Compound	Symmetry	System	Theory	Mean distance to the nearest neighbour [Å]	Distance between the film's outermost nuclei [Å]	Shortest distance between two atoms [Å]
trigonal Sn2NiF6	P-3	(10-10) surface plane, 20.3 Å thick	HSE06	2.050	18.60	1.926
PtPdTe2Se2	P21/c	(010) surface, 13.0 Å film	r2SCAN	2.578	11.44	2.486
V4Al5	I4/mmm	(001) surface, 3.5 Å film	r2SCAN	2.536	2.026	2.347
monoclinic LiTlZnSe2	C2/m	(010) surface plane, 6.2 Å thick	HSE06	2.521	4.559	2.379
cubic Ba2CaFeO6	Fm-3m	(110) surface plane, 8.7 Å thick	PBEsol	2.052	8.107	1.744
RbBrF2	R-3m	(11-20) surface, 6.8 Å film	HSE06	2.158	4.407	1.955
tetragonal Y4Ga2O	I4/mmm	(100) surface plane, 11.2 Å thick	r2SCAN	2.611	9.648	2.255
tetragonal MgLaZn2In	I-4m2	(100) surface plane, 6.6 Å thick	r2SCAN	2.720	4.681	2.409